Computed values

r2SCAN gives the neutral I self-interstitial in Cl2 I1 V1 (Amm2, No. 38) (32-atom simulation cell, with respect to the elemental phases) (remark: doubtful: it includes the strain energy of another functional's geometry) a formation energy of 1.77 eV.

SevenNet-l3i5 (machine-learned potential) gives a neutral Zn vacancy in CrCo2Zn2 (I4/mmm) (25-atom cell, from the pure elements) a formation energy of 0.62 eV.

mBEEF predicts that a neutral Br monovacancy (site 2 of 3) in Br6 Li3 Lu1 (C2, No. 5) (30-atom simulation cell, with respect to the elemental phases) (remark: doubtful: it includes the strain energy of another functional's geometry) has a formation energy of 4.25 eV.

TM gives a neutral Se monovacancy (site 2 of 2) in yttrium(III) selenide (Y₂Se₃) (C2/m, No. 12) (Se-rich limit, 30-atom supercell) (remark: doubtful: it includes the strain energy of another functional's geometry) a formation energy of 4.46 eV.

LDA predicts that a neutral H interstitial in Cu2MnGeS4 (Pmn21) (32-atom cell, from the pure elements) (remark: doubtful: it includes the strain energy of another functional's geometry) has a formation energy of 0.34 eV.

r2SCAN+D3(BJ) gives a neutral Au antisite on the Ag site in Ag1 Au2 Te4 (C2/c, No. 15) (28-atom simulation cell, with respect to the elemental phases) (remark: doubtful: it includes the strain energy of another functional's geometry) a formation energy of -0.05 eV.

HSE06 gives a neutral Al antisite on the Y site in Al1 Mg1 Sc1 Y1 (F4̄3m, No. 216) (32-atom simulation cell, with respect to the elemental phases) (remark: doubtful: it includes the strain energy of another functional's geometry) a formation energy of 1.06 eV.

MACE-MPA-0 (machine-learned potential) predicts that a neutral Te monovacancy (site 10 of 10) in Ta4 Te10 W1 (Cm, No. 8) (45-atom simulation cell, with respect to the elemental phases) (remark: doubtful: it includes the strain energy of another functional's geometry) has a formation energy of 2.07 eV.

PBEsol predicts that a neutral Ni-on-Pt antisite in Fe2CoPt2Ni3 (P4mm) (32-atom cell, from the pure elements) has a formation energy of 0.05 eV.

PET-OMAD-S (machine-learned potential) predicts that a neutral S antisite on the Al site in Al1 S2 Sn1 (R3̄m, No. 166) (28-atom simulation cell, with respect to the elemental phases) has a formation energy of 3.83 eV.

r2SCAN+SOC gives the neutral N self-interstitial in Al1 In3 N8 Sc4 (Pm, No. 6) (32-atom simulation cell, with respect to the elemental phases) (remark: doubtful: it includes the strain energy of another functional's geometry) a formation energy of 3.19 eV.

mBEEF predicts that a neutral O interstitial defect in Cd6 Se1 Te5 (P1, No. 1) (24-atom simulation cell, with respect to the elemental phases) (remark: doubtful: it includes the strain energy of another functional's geometry) has a formation energy of -0.42 eV.